Calculated properties

Within RPBE, one Nb adatom at the triangular-microfaceted B step of the Al(111) surface (remark: a lower site may have been missed; the adatom is metastable, as it's lower once it enters or rearranges the surface; the adatom is partly embedded, or the surface buckles under it) is found to have a step-foot site energy referenced to the terrace of -1.421 eV.

a single iron adatom at an A-type step, with its square microfacet, on Ir(111) was studied in PBEsol, where its step-foot site energy referenced to the terrace equals -1.231 eV.

a single platinum adatom at an A-type step, with its square microfacet, on Ag(111) was studied in r²SCAN+rVV10 (remark: the adatom is metastable, as it's lower once it enters or rearranges the surface), where its step-foot site energy referenced to the terrace equals -1.062 eV.

Within r²SCAN+rVV10, a single manganese adatom at an A-type step, with its square microfacet, on Os(0001) is found to have a step-foot site energy referenced to the terrace of -1.100 eV.

Within RPBE, one Co adatom at the triangular-microfaceted B step of the Ru(0001) surface is found to have a step-foot site energy referenced to the terrace of -0.467 eV.

a single molybdenum adatom at an A-type step, with its square microfacet, on Au(111) was studied in PBEsol (remark: the adatom is metastable, as it's lower once it enters or rearranges the surface), where its step-foot site energy referenced to the terrace equals -1.160 eV.

Within RPBE, a single silver adatom at an A-type step, with its square microfacet, on Ti(0001) is found to have a step-foot site energy referenced to the terrace of -0.322 eV.

Pd/Ta(110), single adatom at a close-packed step was studied in RPBE, where its step-foot site energy referenced to the terrace equals -0.278 eV.

Bi/Mo(110), single adatom at a close-packed step was studied in RPBE, where its step-foot site energy referenced to the terrace equals -0.346 eV.

a single Ag adatom at a B step (with a triangular microfacet) of Re(0001) was studied in PBEsol, where its step-foot site energy referenced to the terrace equals -0.410 eV.